| compound | symmetry | case | functional | ΔE$_{f}$ [eV/atom] | observed |
|---|---|---|---|---|---|
| monoclinic YCrNbO$_{6}$ | Pc, No. 7 | - | r2SCAN+U | -3.03 | - |
| orthorhombic InTaN | Cmc2$_{1}$, No. 36 | - | DFT-r2SCAN | -0.85 | - |
| Mg5P2Te2 | P-3m1 | - | r2SCAN+rVV10 | -0.88 | - |
| monoclinic MoAsO$_{4}$ | Cc, No. 9 | - | r2SCAN+U | -1.66 | - |
| tetragonal CrTaO$_{4}$ | I4$_{1}$md, No. 109 | - | r2SCAN+U | -2.88 | - |
| tetragonal CrNi$_{2}$Ir | I4/mmm, No. 139 | - | DFT-r2SCAN | -0.08 | - |
| As2O3 | R3m | - | r2SCAN+U | -1.29 | As2O3 (phase not stated): formation enthalpy -157 kcal/mol, or -1.362 eV/atom (298 K) |
| monoclinic NbO$_{2}$ | P2$_{1}$/c, No. 14 | - | DFT-r2SCAN | -2.79 | NbO2 (deformed rutile, I41/a): formation enthalpy -187.8 kcal/mol (298.15 K, third-law analysis of data at 1100-1300 K, equilibrium with Nb) |
| BaYNiO4 | P4/nmm | - | r2SCAN+U | -2.60 | - |
| cubic Mg$_{2}$MoO$_{4}$ | Fd$\bar{3}$m, No. 227 | - | r2SCAN+U | -2.51 | - |
| RhNb3O10 | Pm | - | DFT-r2SCAN | -2.27 | - |
| orthorhombic CaIr$_{2}$O$_{5}$ | Cmc2$_{1}$, No. 36 | - | DFT-r2SCAN | -1.50 | - |
| Cs3RbPb2Sn2 | Cc | - | r2SCAN+rVV10 | -0.39 | - |
| orthorhombic ordered Co$_{2}$Ge$_{0.5}$Si$_{0.5}$ | Pbam, No. 55 | - | DFT-PBEsol | -0.33 | - |
| triclinic Ba$_{2}$Sr$_{2}$BeO$_{5}$ | P$\bar{1}$, No. 2 | - | DFT-r2SCAN | -2.77 | - |
| trigonal Ag$_{2}$InAlO$_{4}$ | P$\bar{3}$m1, No. 164 | - | r2SCANh | -1.62 | - |
| tetragonal LiAg$_{3}$Hg$_{2}$Ge$_{2}$Te$_{8}$ | P$\bar{4}$, No. 81 | - | r2SCAN+rVV10 | -0.18 | - |
| triclinic ZnSbF$_{6}$ | P$\bar{1}$, No. 2 | spin-unpolarized | r2SCAN+U+rVV10 | -2.50 | - |
| InTiF4 | P21/c | - | r2SCAN+U | -3.02 | - |
| monoclinic YBe[BO$_{3}$(OH)](OH) | P2$_{1}$/c, No. 14 | - | r2SCAN+rVV10 | -2.61 | - |
| tetragonal Ba$_{3}$RuO$_{5}$ | P4/mmm, No. 123 | spin-unpolarized | DFT-r2SCAN | -2.38 | - |
| Mo5S12 | P622 | - | rev-vdW-DF2 | -0.36 | - |
| triclinic La$_{3}$Co$_{2}$C$_{3}$ | P1, No. 1 | - | DFT-r2SCAN | 0.01 | - |
| rhombohedral Ni$_{3}$Mo$_{8}$N$_{12}$ | R$\bar{3}$, No. 148 | - | DFT-r2SCAN | -0.46 | - |